Si(100)-(2×1):H with one H per dimer atom, reaction Si-H* + GeCl4 → Si-Cl* + GeHCl3, 1.18 nm² supercell by r²SCAN+rVV10 (remark: this method missed its lab check on barriers) -> surface reaction barrier starting from the adsorbed state 1.37 eV, transition-state energy relative to the separated reactants 1.04 eV